First-principles data

With scalar-relativistic Hartree-Fock, we obtain for a free pair of neutral boron and chromium atoms (lowest-energy state found, with respect to the isolated atoms) (remark: not checked against measurements) an interaction energy at a separation of 1.4 Å of 4.904 eV, an interaction energy at a separation of 1.5 Å of 3.419 eV and an interaction energy at a separation of 1.6 Å of 2.318 eV.
Calculations on an O atom (of a hydroxyl; neighbours In at 2.23 Å (which has 5 O), In at 2.26 Å (6 O), In at 2.31 Å (5 O); H at 0.995 Å; 1.0 Å from the defect) at interstitial H (charge +1; as a hydroxyl; nearest metals In at 2.6 Å, In at 2.6 Å, In at 2.7 Å, Ga at 2.8 Å and In at 3.0 Å) in amorphous In-Ga-Zn oxide (In:Ga:Zn = 4:2:3) with r2SCAN (remark: not checked against measurements; a learned potential made the glass; without the cell's charged background, about 0.2 eV higher per unit of positive charge; with the core hole its sign may differ) yield an O 1s binding energy shift without final-state effects, relative to the O average in the defect-free film of 0.96 eV and an initial-state O 1s core-level binding energy shift relative to the same atom in the defect-free structure of 1.55 eV.